With r2SCAN+rVV10, we obtain for the reaction thiophene → C4H4S* (with its ring open) on pristine TiN(100) (1.16 nm² cell) a Bader atomic charge of the S atom taking part in the reaction, at the transition state of -0.27 e and a Bader atomic charge of the C atom taking part in the reaction, at the transition state of -0.32 e.